DFT results

Ra2AtBrF2 (space group P4mm) | r²SCAN+rVV10 shifted to the HSE06 gap | direct absorption onset at α = 1 μm⁻¹ 4.82 eV | calculated energy difference ΔE (absorption onset minus band gap) 0.04 eV | direct absorption onset at α = 10 μm⁻¹ 5.60 eV | optical absorption coefficient for vertical transitions at a wavelength of 589 nm 0.00 per μm | ideal PCE at 0.5 μm absorber thickness (direct transitions only) 0.0 %